Computed values

formula, space group, case, functional, remark, result, experimental value
Ga2Al2AsSb3, Pm, "neutral Sb_As (next to 1 Al and 3 Ga), supercell of 32 atoms", DFT (PBEsol), -, calculated width of the largest electronic gap close to EF 0.606 eV; calculated energy of the lowest unoccupied state relative to the highest occupied state 0.606 eV, -
beta-Li3PO4, Pmn21, -, r2SCAN meta-GGA, -, calculated width of the largest electronic gap close to EF 6.935 eV; calculated energy of the lowest unoccupied state relative to the highest occupied state 6.935 eV, "Li3PO4 (γ, Pnma): band gap = 8.0 eV (single crystal)"
Ca2AlBiO6, P21/c, -, DFT-LDA, doubtful: the result may have an error that comes from the set-up or the analysis, calculated width of the largest electronic gap close to EF 3.264 eV, -
hexagonal YGaO3, P63cm, "P_O (site 3 of 4), 1/18 substitution", HSE06 hybrid DFT, -, calculated width of the largest electronic gap close to EF 1.529 eV; calculated energy of the lowest unoccupied state relative to the highest occupied state 1.529 eV; net spin magnetic moment per cell 1 Bohr magnetons; largest atomic spin magnetic moment 0.302 Bohr magnetons, -